Computed values

* amorphous-phase InGaZnO4, O atom (bonded to 1 In, 1 Ga and 1 Zn; 3.07 Å from the defect) at an O vacancy (charge +2; the missing O was bonded to 3 In and 1 Zn; nearest metals In at 2.2 Å, In at 2.4 Å, Zn at 2.5 Å, In at 2.5 Å and Zn at 3.1 Å): LAK on r²SCAN geometries (remark: such values missed their lab check; a learned potential made the glass) ¹⁷O quadrupolar coupling constant C_Q -5.34 MHz